* CuPd5Sc4 in #123: r2SCAN resistivity times mean free path along worst axis 10.4 ×10⁻¹⁶ Ω m²
* ZnCuZr in #187: r2SCAN resistivity times mean free path along worst axis 20.2 ×10⁻¹⁶ Ω m²
* Cu2Gd3Ge4 in #12: r2SCAN resistivity times mean free path along worst axis 45.4 ×10⁻¹⁶ Ω m², spin polarisation of current 39 %
* Zr2NiAl in P21/m: r2SCAN resistivity times mean free path along worst axis 29.9 ×10⁻¹⁶ Ω m²
* AgNi4La2Si3 in #115: r2SCAN resistivity times mean free path along worst axis 25.6 ×10⁻¹⁶ Ω m²
* ordered Ta0.25Nb0.75Te2 in #187: r²SCAN+rVV10 resistivity times mean free path along worst axis 756 ×10⁻¹⁶ Ω m², spin polarisation of current 0.0 %
* LaNi2Zn in Pmmn: r2SCAN resistivity times mean free path along worst axis 40.6 ×10⁻¹⁶ Ω m²
* CaSr5 in #38: r2SCAN resistivity times mean free path along worst axis 184 ×10⁻¹⁶ Ω m²
* RuMnY in #74: r2SCAN resistivity times mean free path along worst axis 22.2 ×10⁻¹⁶ Ω m²
* Ag6SF5 in #12: r2SCAN resistivity times mean free path along worst axis 93.1 ×10⁻¹⁶ Ω m²
* AuNi2AgO4 in #187: r²SCAN+U resistivity times mean free path along worst axis 28.7 ×10⁻¹⁶ Ω m², spin polarisation of current 80 %
* CrSeS in #11: r²SCAN+rVV10 resistivity times mean free path along worst axis 27.5 ×10⁻¹⁶ Ω m², spin polarisation of current 26 %
* In8SnBi6 in R-3: r²SCAN+rVV10 resistivity times mean free path along worst axis 22.9 ×10⁻¹⁶ Ω m²
* Cu2ThSi2 in #139: r2SCAN resistivity times mean free path along worst axis 28.4 ×10⁻¹⁶ Ω m²
* InMg3Y4 in #166: r2SCAN resistivity times mean free path along worst axis 21.1 ×10⁻¹⁶ Ω m²
* Pt4Er3 in #148: r2SCAN resistivity times mean free path along worst axis 28.5 ×10⁻¹⁶ Ω m²